Simulation summary

[PBE] CdTiBr5Cl, 2D sheet: E_vac − E_VBM = 7.10 eV
[PBE+D3(BJ)] monoclinic PbSnI4 (space group P2/m, monoclinic), 2D sheet, 2-layer slab: average nearest-neighbor distance ⟨dNN⟩ = 3.197 Å, height difference Δz between the highest and lowest atoms = 10.83 Å, average layer spacing d_avg = 7.017 Å
[r²SCAN] InGaAlSb3 (space group Cm), (010) surface, 6.6 Å film: conduction band minimum below the vacuum level = 4.66 eV
[PBEsol] MnPt3, thin film exposing the (111) face, around 9 angstroms thick, outermost manganese swapped out for tantalum: spin polarization ratio near the Fermi energy = 30.85 %, maximum atom-resolved spin moment = 3.771 Bohr magnetons